Computed values

HSE predicts that indium(II) sulfide (InS) in R3m, #160 has an ε_∞ of 6.03, an optical index n of 2.46, a refractive index anisotropy (Δn) of 0.155, an electronic zero-frequency reflectivity R(0) of 0.177 and an electronic dipole polarizability of 7.87 Å³ per formula unit.
HSE gives magnesium monosulfide (MgS) in R3m, #160 an ε_∞ of 3.74, an optical index n of 1.93, a refractive index anisotropy (Δn) of 0.014, an electronic zero-frequency reflectivity R(0) of 0.101 and an electronic dipole polarizability of 5.17 Å³ per formula unit. Measurements on MgS (B1, Fm-3m) find a refractive index of 2.271 (at 589 nm). Measurements on MgS (rock salt, Fm-3m) find an electronic permittivity of 5.1.
r2SCAN and HSE06 gives Ba2CuUO6 in I4/mmm (remark: has imaginary modes) an ε_∞ of 4.41, an optical index n of 2.10, a refractive index anisotropy (Δn) of 0.093, an electronic zero-frequency reflectivity R(0) of 0.126, an electronic dipole polarizability of 18.9 Å³ per formula unit and a highest LO frequency of the IR-active modes of 702 1/cm.
HSE predicts that cubic perovskite caesium manganese fluoride has an ε_∞ of 2.47, an optical index n of 1.57, a refractive index anisotropy (Δn) of 0.000, an electronic zero-frequency reflectivity R(0) of 0.049 and an electronic dipole polarizability of 6.38 Å³ per formula unit. Experimentally, CsMnF3 (phase not stated) has a refractive index of 1.527 (298 K, mean index).
r2SCAN+U and HSE06 predicts that TiW(PO4)3 in R3c, #161 (remark: has imaginary modes) has an ε_∞ of 3.36, an optical index n of 1.83, a refractive index anisotropy (Δn) of 0.043, an electronic zero-frequency reflectivity R(0) of 0.086, an electronic dipole polarizability of 24.3 Å³ per formula unit and a highest LO frequency of the IR-active modes of 1263 1/cm.
HSE predicts that AgZrGe2O7 in C2, #5 has an ε_∞ of 4.30, an optical index n of 2.07, a refractive index anisotropy (Δn) of 0.273, an electronic zero-frequency reflectivity R(0) of 0.122 and an electronic dipole polarizability of 18.3 Å³ per formula unit.
r²SCAN predicts that Mg6HfO8 in Fm-3m, #225 has an ε_∞ of 3.15, an ionic dielectric constant of 8.43, an optical index n of 1.78, a refractive index anisotropy (Δn) of 0.000, an electronic zero-frequency reflectivity R(0) of 0.078 and an electronic dipole polarizability of 15.7 Å³ per formula unit.
HSE predicts that BaCa6V4O17 in R-3m has an ε_∞ of 3.40, an optical index n of 1.84, a refractive index anisotropy (Δn) of 0.015, an electronic zero-frequency reflectivity R(0) of 0.088 and an electronic dipole polarizability of 42.0 Å³ per formula unit.
r2SCAN+U and HSE06 gives Ca2Co3O8 in P-1, #2 an ε_∞ of 5.90, an ionic dielectric constant of 5.75, an optical index n of 2.43, a refractive index anisotropy (Δn) of 0.705, an electronic zero-frequency reflectivity R(0) of 0.174 and an electronic dipole polarizability of 21.3 Å³ per formula unit.
PBEsol+U predicts that EuZrS3 in Pnma, #62 has an ε_∞ of 10.2, an ionic dielectric constant of 40.6, an optical index n of 3.20, a refractive index anisotropy (Δn) of 0.136, an electronic zero-frequency reflectivity R(0) of 0.274 and an electronic dipole polarizability of 20.4 Å³ per formula unit.
r²SCAN gives AlVO4 in P-1 an ε_∞ of 3.61, an ionic dielectric constant of 5.04, an optical index n of 1.90, a refractive index anisotropy (Δn) of 0.027, an electronic zero-frequency reflectivity R(0) of 0.096 and an electronic dipole polarizability of 7.86 Å³ per formula unit.
r2SCAN and r2SCAN+rVV10 predicts that MgCdSeS in P3m1, #156 has an ε_∞ of 4.89, an ionic dielectric constant of 2.88, an optical index n of 2.21, a refractive index anisotropy (Δn) of 0.013, an electronic zero-frequency reflectivity R(0) of 0.142 and an electronic dipole polarizability of 13.7 Å³ per formula unit.